Computed values

Compound & Symmetry & Case & Method & Remark & Anisotropic ¹⁸⁷Re hyperfine constant b (A∥ = a + 2b) [MHz] \\
\hline
wurtzite GaN & P63mc & Re on Ga's site, charge +3, spin 1/2, about Cs symmetry, nucleus: Re with 4 N at 1.86 to 1.88 Å, part of the defect and with the most spin & DD-PBE0 on HSE06 geometries & transition-metal guests' couplings missed their lab check; the orbital term is left out, and may be large & -196 \\
β-Si3N4 & P63/m & Re on Si's site, charge +2, spin 1/2, about Cs symmetry, nucleus: Re with 4 N at 1.84 to 1.87 Å, part of the defect and with the most spin & DD-PBE0 on HSE06 geometries & transition-metal guests' couplings missed their lab check; the orbital term is left out, and may be large & 196 \\